Computed values

| formula | symmetry | functional | remark | result |
|---|---|---|---|---|
| Ir$_5$Ni$_5$Ba$_6$Rb$_4$O$_{30}$ | R$\bar{3}$m | r2SCAN | - | atomic volume 13.8 Å^3/atom |
| Ni$_2$NbHf | Pm | r2SCAN | - | energy relative to the most stable decomposition products 55 meV/atom |
| CrPt$_3$CuS$_5$ | P1 | r²SCAN+rVV10 | the magnetic order is undecided | largest atomic magnetic moment 2.69 μB; μ$_{0M}$ 0.00 T; energy of the lowest non-ferromagnetic order relative to the ferromagnetic state 0.0 meV per magnetic atom |
| PmScSiO5 | P21/c | r2SCAN | - | atomic volume 12.2 Å^3/atom |
| TaTi$_5$C$_5$ | C2/m | r2SCAN | - | shear modulus μ 173 GPa; Young's modulus 418 GPa |
| PtHfTeSe6 | P-31c | r²SCAN+rVV10 | - | net magnetic moment μ 0.00 μB/atom |
| Y$_2$Be$_2$B$_2$O$_{10}$H$_4$ | P2$_1$ | r2SCAN | - | calculated minimum direct energy gap 5.48 eV |
| ordered ScIn$_{0.5}$Ga$_{0.5}$ | Fm$\bar{3}$m | r2SCAN | - | formation energy from the elements -0.53 eV/atom |